Simulation summary

Pt4PdCu7 (P-3m1); r2SCAN-L (remark: doubtful: it includes the strain energy of another functional's geometry); formation energy per atom -0.11 eV atom⁻¹
NiCu2Sn4 (C2/m); PET-OMat-S (machine-learned potential); formation energy per atom -0.09 eV atom⁻¹
In2GaAs2Sb (Pm); LAK (remark: doubtful: it includes the strain energy of another functional's geometry); formation energy per atom -0.37 eV atom⁻¹
hexagonal SnZnS2 (P6_3mc, #186); rVV10; formation energy per atom -0.66 eV atom⁻¹
monoclinic NbCo2Te3 (P2_1/m, #11), nanosheet, 1L; HSE06 (remark: doubtful: it includes the strain energy of another functional's geometry); formation energy per atom -0.38 eV atom⁻¹
monoclinic HfZr5B3N2 (Cm, #8); PBEsol; formation energy per atom -1.04 eV atom⁻¹
orthorhombic Ru2PdNi3GeSi2 (Amm2, #38); r²SCAN; formation energy per atom -0.44 eV atom⁻¹
orthorhombic La3Al2Sn2 (Immm, #71); WC (remark: doubtful: it includes the strain energy of another functional's geometry); formation energy per atom -0.65 eV atom⁻¹
orthorhombic Au3TaSe2S2 (Cmm2, #35); WC (remark: doubtful: it includes the strain energy of another functional's geometry); formation energy per atom -0.31 eV atom⁻¹
monoclinic Th2NAsO (P2/m, #10); HSE06 (remark: doubtful: it includes the strain energy of another functional's geometry); formation energy per atom -2.43 eV atom⁻¹
phenacite-type zinc germanate; MACE-MPA-0 (machine-learned potential); formation energy per atom -1.72 eV atom⁻¹
orthorhombic ordered Rb0.5K0.5C (Pnma, #62); SCAN+rVV10 (remark: doubtful: it includes the strain energy of another functional's geometry); formation energy per atom 0.13 eV atom⁻¹
trigonal Hf2TiTe6 (P-31m, #162); PET-OMat-S (machine-learned potential) (remark: doubtful: it includes the strain energy of another functional's geometry); formation energy per atom -0.77 eV atom⁻¹
tetragonal LaPd4Sn2 (P4_2/mnm, #136); MS0 (remark: doubtful: it includes the strain energy of another functional's geometry); formation energy per atom -0.75 eV atom⁻¹
cubic NaPb4B3N6 (Im-3m, #229); PBEsol; formation energy per atom -0.09 eV atom⁻¹
cubic Pd13Te3 (Fd-3m, #227); r2SCAN+SOC (remark: doubtful: it includes the strain energy of another functional's geometry); formation energy per atom -0.21 eV atom⁻¹
rhombohedral Y4PtZn2Al (R-3m, #166); HSE06 (remark: doubtful: it includes the strain energy of another functional's geometry); formation energy per atom -0.69 eV atom⁻¹
cubic Y6In2NO (Fm-3m, #225); r²SCAN; formation energy per atom -1.41 eV atom⁻¹
tetragonal MgYSc4 (P4/mmm, #123); r2SCAN+D3(BJ)+SOC (remark: doubtful: it includes the strain energy of another functional's geometry); formation energy per atom 0.03 eV atom⁻¹
tetragonal Mg3PtAu2 (P4/mmm, #123); PET-OMAD-S (machine-learned potential); formation energy per atom -0.65 eV atom⁻¹
orthorhombic CaPtH4 (Immm, #71); r2SCAN+rVV10+SOC; formation energy per atom -0.55 eV atom⁻¹
monoclinic AgGe2As3 (Cc, #9); vdW-DF-cx (remark: doubtful: it includes the strain energy of another functional's geometry); formation energy per atom 0.10 eV atom⁻¹
Zn2Lu2AlGaSe2Te6 (P1); PBEsol; formation energy per atom -0.61 eV atom⁻¹
trigonal Ti6N2O (P-31m, #162); PBEsol; formation energy per atom -1.59 eV atom⁻¹